Sc6BTe5 in C2/m, monoclinic by r²SCAN -> ⟨q_Bader⟩(Sc) 1.55 e, ⟨q_Bader⟩(B) -2.57 e, ⟨q_Bader⟩(Te) -1.35 e
PaVO5 in C2/c by r²SCAN -> ⟨q_Bader⟩(Pa) 3.08 e, ⟨q_Bader⟩(V) 2.30 e, ⟨q_Bader⟩(O) -1.08 e
Ni6ZnAl5 in Cmmm, orthorhombic by r²SCAN -> ⟨q_Bader⟩(Ni) -1.59 e, ⟨q_Bader⟩(Zn) 0.16 e, ⟨q_Bader⟩(Al) 1.88 e
C10H12N2 in Cc, monoclinic by r²SCAN+rVV10 -> ⟨q_Bader⟩(C) 0.17 e, ⟨q_Bader⟩(H) 0.07 e, ⟨q_Bader⟩(N) -1.27 e
CuGa in Pnma, orthorhombic by r²SCAN -> ⟨q_Bader⟩(Cu) -0.18 e, ⟨q_Bader⟩(Ga) 0.18 e
Ti2Ru3Ga in P-3m1 by r²SCAN -> ⟨q_Bader⟩(Ti) 1.46 e, ⟨q_Bader⟩(Ru) -1.07 e, ⟨q_Bader⟩(Ga) 0.29 e
Ag3Ni3PtO8 in C2/m, monoclinic by r²SCAN+U -> ⟨q_Bader⟩(Ag) 0.61 e, ⟨q_Bader⟩(Ni) 1.42 e, ⟨q_Bader⟩(Pt) 1.68 e, ⟨q_Bader⟩(O) -0.97 e
Rb2U2ZrSe6 in C2/m, monoclinic by r²SCAN+rVV10 -> ⟨q_Bader⟩(Rb) 0.81 e, ⟨q_Bader⟩(U) 1.85 e, ⟨q_Bader⟩(Zr) 1.98 e, ⟨q_Bader⟩(Se) -1.22 e
Ta3NbSn in C2/c, monoclinic by r²SCAN -> ⟨q_Bader⟩(Ta) 0.12 e, ⟨q_Bader⟩(Nb) 0.29 e, ⟨q_Bader⟩(Sn) -0.65 e
rubidium aluminum tungstate in P-3m1, trigonal by r²SCAN -> ⟨q_Bader⟩(Rb) 0.90 e, ⟨q_Bader⟩(Al) 2.62 e, ⟨q_Bader⟩(W) 2.98 e, ⟨q_Bader⟩(O) -1.18 e
Ca3La4O9 in R3, rhombohedral by r²SCAN -> ⟨q_Bader⟩(Ca) 1.56 e, ⟨q_Bader⟩(La) 2.05 e, ⟨q_Bader⟩(O) -1.43 e
HfFeGe2 in P4/nmm, tetragonal by r²SCAN -> ⟨q_Bader⟩(Hf) 1.55 e, ⟨q_Bader⟩(Fe) 0.16 e, ⟨q_Bader⟩(Ge) -0.85 e
Pa(SO4)2F in P-3m1 by r²SCAN -> ⟨q_Bader⟩(Pa) 3.28 e, ⟨q_Bader⟩(S) 4.14 e, ⟨q_Bader⟩(O) -1.36 e, ⟨q_Bader⟩(F) -0.71 e
KPtPaS3 in Cmcm, orthorhombic by r²SCAN -> ⟨q_Bader⟩(K) 0.84 e, ⟨q_Bader⟩(Pt) -0.25 e, ⟨q_Bader⟩(Pa) 2.22 e, ⟨q_Bader⟩(S) -0.93 e
KLiBeH4 in P2_1/m, monoclinic by r²SCAN -> ⟨q_Bader⟩(K) 0.82 e, ⟨q_Bader⟩(Li) 0.90 e, ⟨q_Bader⟩(Be) 1.61 e, ⟨q_Bader⟩(H) -0.83 e
Hf4Ru3Ir in I4/mmm, tetragonal by r²SCAN -> ⟨q_Bader⟩(Hf) 1.62 e, ⟨q_Bader⟩(Ru) -1.48 e, ⟨q_Bader⟩(Ir) -2.05 e